Computed values

formula; case; method; remark; thermochemical reaction threshold ΔE(0 K) [eV]
gas-phase dissociative ionization e⁻ + ScH(NEtMe)2 → Sc(NEtMe)2⁺ (rearranged) + H + 2 e⁻; -; PBE0-D3(BJ)//ωB97X-D3(BJ); not checked against measurements; 7.85
gas-phase dissociative ionization e⁻ + GaBr3(NHMe2) → GaBr3⁺ + HNMe2 + 2 e⁻; -; CCSD(T)//ωB97X-D3(BJ); not checked against measurements; 12.09
gas-phase ion-pair formation e⁻ + SbCl2(NMe2) → SbCl2⁻ + NMe2⁺ (rearranged) + e⁻; -; B2GP-PLYP-D3(BJ)//ωB97X-D3(BJ); "not checked against measurements; a ground state's spin is unsure"; 6.35
gas-phase dissociative electron attachment e⁻ + AlMe2(iPr-amd) → AlMe(iPr-amd) + CH3⁻; iPr-amd: N,N'-diisopropylacetamidinato; PBE0-D3(BJ)//ωB97X-D3(BJ); not checked against measurements; 3.60
the gas-phase dissociative ionization e⁻ + Co(CF3)(CO)4 → Co(CO)4⁺ + CF3 + 2 e⁻; -; PBE0-D3(BJ)//ωB97X-D3(BJ); "not checked against measurements; a ground state's spin is unsure"; 9.31
gas-phase ion-pair formation e⁻ + TePhCl → TePh⁺ + Cl⁻ + e⁻; -; B2GP-PLYP-D3(BJ)//ωB97X-D3(BJ); not checked against measurements; 6.92
the gas-phase dissociative ionization e⁻ + Cu(acac)(C2Me2) → Cu(C2Me2) + acac⁺ (rearranged) + 2 e⁻; C2Me2: 2-butyne, acac: acetylacetonato; ωB97M-V//ωB97X-D3(BJ); not checked against measurements; 12.82
gas-phase ion-pair formation e⁻ + Sn(allyl)Me3 → SnMe3⁺ + allyl⁻ + e⁻; -; CCSD(T)//ωB97X-D3(BJ); not checked against measurements; 8.31